First-principles data

Task: estimate the r2SCAN result for ZrMnFeP2 in F222.
Answer: calculated bandgap energy 0.00 eV

Task: estimate the HLE17 result for orthorhombic Bi2SiO5 in Cmc21.
Answer: calculated bandgap energy 3.66 eV

Q: What does MS2 give for K3 La3 S3 Se2 Te1 in Cm (remark: doubtful: it includes the strain energy of another functional's geometry)?
A: The mixing enthalpy with respect to R3m KLaSSe and R3m KLaSTe is 4.453 meV atom⁻¹.

Task: estimate the PBEsol result for Ir1 Ni1 Sc1 Y1 in F-43m.
Answer: frequency of the lowest Γ-point optical mode (negative values denote imaginary frequencies) 103.2 1/cm, electron-phonon coupling strength λ 0.215 and mean free path of electrons at room temperature 12.52 nm

Task: estimate the PBEsol result for L12 Au3Cu (under uniaxial strain of -4.5% in the [111] direction, other dimensions fixed) (remark: without LO-TO splitting).
Answer: top zone-centre optical mode 196 1/cm

Task: estimate the PBEsol result for SrCuSn in P63/mmc.
Answer: bulk modulus B0 47 GPa

Task: estimate the PET-OMAD-S (machine-learned potential) result for Nb4W3Mo2 in P-3m1.
Answer: frequency of the lowest Γ-point optical mode (negative values denote imaginary frequencies) 96.83 1/cm

Task: estimate the PBEsol result for Sb1 Ta2 Ti1 in Ama2.
Answer: formation energy -0.23 eV per atom

Q: What does r2SCAN give for Ag1 Pd3 Pt1 Sr1 in R3m?
A: The formation energy is -0.40 eV per atom.

Task: estimate the RPA@r2SCAN result for Ge1 Nb1 Ru1 in P-6m2.
Answer: formation energy -0.42 eV per atom

Task: estimate the r2SCAN result for K2BaTa2O7 in I4/mmm.
Answer: volume 14.7 Å³ per atom

Q: What does PBEsol give for Ga1 In1 Y1 Zr1 in P4mm (constrained to the ScZrInGa lattice)?
A: The ρ × λ parallel to the c axis is 29.32 10⁻¹⁶ Ω m².